First-principles data

Crystal & Case & Method & Remark & d(Co–N_ring) [angstrom] & Shortest Co–O(aqua) bond length [angstrom] & Maximum Co–O(water) bond length [angstrom] \\
\hline
[Co(C2H3N3)(H2O)5]2+ cation in aqueous media & octahedral, quartet, ligand bound by 1 ring N, protonated at ring N; ligand, in any protonation state: 1,2,4-triazole & B3LYP-D4/C-PCM with no outer waters & - & 2.088 & 2.129 & 2.142 \\
[Co(C6H4N3)(H2O)5]2+ cation in aqueous media & octahedral, quintet, ligand bound by 1 ring N; ligand, in any protonation state: benzotriazole & B3LYP-D4/C-PCM with no outer waters & a ligand is largely a radical, so the oxidation state is only formal & 2.098 & 2.117 & 2.137 \\